Simulation summary

Al2 Au2 Ca1 (I4/mmm) by r2SCAN meta-GGA -> volume-normalized absorption cross section of a small nanosphere in water (400–700 nm) 24 μm²/μm³, volume-normalized absorption cross section of a small nanosphere in water (700–1350 nm) 3.7 μm²/μm³
C7H12Cl3CuNO (P-1) by r2SCAN+rVV10 -> electron DOS effective mass 14 m0, NC (300 K) 1.3e+21 cm⁻³, energy of the next same-spin conduction band above the lowest conduction band 0.00 eV, valence-band hole effective mass 7.8 m0, effective hole mass for density of states calculations 8.3 m0, NV (300 K) 6e+20 cm⁻³
F6 Hg3 U1 (P-31m) by r2SCAN+rVV10 -> 450 nm reflectance 60 %, 550 nm reflectance 63 %, 633 nm reflectance 65 %, 650 nm reflectance 65 %
Bi1 C2 In1 Ti4 (P-6m2) by r2SCAN meta-GGA -> average atomic basin volume of titanium from Bader analysis 10.2 Å³, average atomic basin volume of indium from Bader analysis 26.9 Å³, average atomic basin volume of carbon from Bader analysis 14.3 Å³, average atomic basin volume of bismuth from Bader analysis 27.4 Å³